r²SCAN run on anti-ThCr2Si2-type BiGd2O2 finished: formation energy = -2.87 eV per atom
r²SCAN+U run on praseodymium cobaltite (PrCoO3) (space group R-3c, #167) finished: formation energy = -2.48 eV per atom
HSE06 run on La2CuFeO6 (space group R-3) finished: formation energy = -2.38 eV per atom
GGA-PBE run on K2OsBr6 (space group Fm-3m) finished: formation energy = -0.89 eV per atom
GGA-PBE run on ZrLi2Se3 (space group P63/mcm, #193) finished: formation energy = -1.29 eV per atom
r²SCAN run on Si2O3Br2 (space group R3, #146) finished: formation energy = -2.24 eV per atom
r²SCAN run on trisodium phosphate (Na3PO4) (space group I-42d, #122) finished: formation energy = -2.34 eV per atom; vs experimental value: Na3PO4 (tetragonal, P-421c): formation enthalpy -1917 kJ/mol (298 K)
r²SCAN run on In3Ag2Sr (space group P6/mmm, #191) finished: formation energy = -0.31 eV per atom
r²SCAN run on CrAlO3 (space group R3c, #161) finished: formation energy = -2.85 eV per atom
r²SCAN run on VCr4FeS8 (space group P2/m, #10) finished: formation energy = -1.02 eV per atom
r²SCAN run on Cr2CuLiS4 (space group Imma, #74) finished: formation energy = -1.02 eV per atom
r²SCAN+U run on YLuO3 (space group R-3, #148) finished: formation energy = -3.91 eV per atom
r²SCAN+rVV10 run on ZrSc2As2Se2 (space group P63/mmc, #194) finished: formation energy = -1.54 eV per atom
r²SCAN run on NiLuC (space group P42/mmc, #131) finished: formation energy = -0.49 eV per atom
GGA-PBE run on Heusler Pd2MnGe (space group Fm-3m) finished: formation energy = -0.30 eV per atom
r²SCAN run on Cu4PbSrO4 (space group C2, #5), no spin finished: formation energy = -1.15 eV per atom
r²SCAN run on Be18Al2SiC11 (space group P-3m1) finished: formation energy = -0.26 eV per atom
r²SCAN run on FeMnWB2 (space group Imm2, #44) finished: formation energy = -0.31 eV per atom
r²SCAN run on BeGeP2 (space group Pna21, #33) finished: formation energy = -0.33 eV per atom
r²SCAN+rVV10 run on IrBiSe2S (space group Pnma, #62) finished: formation energy = -0.42 eV per atom
GGA-PBE run on YTaOs (space group P4/nmm) finished: formation energy = -0.23 eV per atom
r²SCAN run on BiZnSrSb (space group Pnma, #62) finished: formation energy = -0.63 eV per atom
GGA-PBE run on Pb3TiZr4 (space group Cmcm, #63) finished: formation energy = -0.18 eV per atom
r²SCAN+rVV10 run on LiCs2Br3 (space group Pmmm, #47) finished: formation energy = -1.87 eV per atom